Simulation summary

r²SCAN predicts that Cs2NaInF6 (Fm-3m) has an electronic dielectric constant of 2.27, a lowest Γ-point optical vibrational wavenumber of 76 cm^-1 and a highest optical phonon frequency for q → 0 including the nonanalytic term of 479 cm^-1.
r²SCAN gives Ca2Nb2O7 (calcium pyroniobate) (Cc) an electronic dielectric constant of 4.68, a lowest Γ-point optical vibrational wavenumber of 45 cm^-1, a highest optical phonon frequency for q → 0 including the nonanalytic term of 913 cm^-1, an average polar-mode frequency ⟨ω⟩ of 70 cm^-1 and an ionic part of the dielectric constant (εs − ε∞) of 94.8.
r²SCAN gives Sm2Bi2Si3O12 (I213) an electronic dielectric constant of 3.63, a wavenumber of the softest optical phonon of 35 cm^-1, a highest optical phonon frequency for q → 0 including the nonanalytic term of 1004 cm^-1 and a width of the negative-permittivity region between 770 and 1250 cm⁻¹ of 106 cm^-1.
As measured, InI (Cmcm) has an electronic permittivity of 7.7. r²SCAN gives InI (indium monoiodide) (Cmcm) an electronic dielectric constant of 9.11.